Formula & Case & Method & Remark & O 1s BE shift (initial state only) vs. mean O BE of the defect-free film [eV] & Initial-state chemical shift of the O 1s XPS binding energy from the same atom's defect-free value [eV] \\
\hline
amorphous InGaZnO4 & O atom (bonded to 3 In; 3.42 Å from the defect) at an O vacancy holding one H (charge +1; as H on metal; the missing O was bonded to 3 In and 1 Zn; nearest metals Zn at 1.8 Å, In at 2.1 Å, In at 2.4 Å, In at 2.5 Å and Ga at 3.6 Å) & r2SCAN meta-GGA & not checked against measurements; a learned potential made the glass; without the cell's charged background, about 0.2 eV higher per unit of positive charge; with the core hole its sign may differ & -0.32 & 0.10 \\